Simulation summary

Compound, System, Method, Remark, O–C bond length [Å], Perpendicular height above the outermost heavy atom of the adsorbate-free substrate [Å]
"dried amorphous SiO2 surface with strained, exposed Si and a free OH density of 1.4 nm⁻²", "O atom (in C7H5CoO2; bonded to C) of reacted CoCp(CO)2 (inserted into a surface Si-O bond), θ = 0.69 nm⁻²", r²SCAN+rVV10, "one small patch, and a learned potential made the glass; the surface is metastable, as it has a lower form; other products may be lower", 1.21, -0.6